Task: estimate the Boltzmann equation in r²SCAN+rVV10 result for Rb2SnAs2 (Ibam).
Answer: relative coherence contribution to the lattice thermal conductivity at 300 K (BTE, r2SCAN) 12.37 %, ratio of the largest to the smallest principal lattice thermal conductivity at 300 K in r2SCAN with van der Waals interactions 2.34, vdW-corrected r2SCAN phonon thermal conductivity κph in the direction of poorest heat conduction at 300 K 0.58 W/mK, mode-averaged phonon linewidth normalized by frequency at 300 K in r2SCAN with van der Waals corrections 3.8 % and average κL at 300 K (BTE, r2SCAN) 0.87 W/mK

Q: What does Boltzmann equation in r²SCAN give for Ca₅Si₂N₆ (C2/c, no. 15)?
A: The relative coherence contribution to the lattice thermal conductivity at 300 K (BTE, r2SCAN) is 25.78 %, the κL anisotropy (max/min) at 300 K from the r²SCAN phonon BTE is 1.30, the lowest directional κL at 300 K (r2SCAN, phonon BTE) is 2.21 W/mK, the mode-averaged phonon linewidth normalized by frequency at 300 K with the r2SCAN meta-GGA is 2.6 % and the average κL at 300 K (BTE, r2SCAN) is 2.44 W/mK.

Q: What does Boltzmann equation in r²SCAN+rVV10 give for ordered BiSbTe₁.₅Se₁.₅ (R3m, no. 160)?
A: The relative coherence contribution to the lattice thermal conductivity at 300 K (BTE, r2SCAN) is 14.00 %, the ⟨Γ/ω⟩ (phonon BTE, r2SCAN, 300 K) is 3.70 % and the average κL at 300 K (BTE, r2SCAN) is 1.45 W/mK.

Task: estimate the Boltzmann equation in r²SCAN result for Ba2NdSbO6 (R-3).
Answer: relative coherence contribution to the lattice thermal conductivity at 300 K (BTE, r2SCAN) 25.78 %, κL anisotropy (max/min) at 300 K from the r²SCAN phonon BTE 1.08, lowest directional κL at 300 K (r2SCAN, phonon BTE) 1.38 W/mK, ⟨Γ/ω⟩ (phonon BTE, r2SCAN, 300 K) 4.45 % and r²SCAN-calculated mean κph at 300 K 1.41 W/mK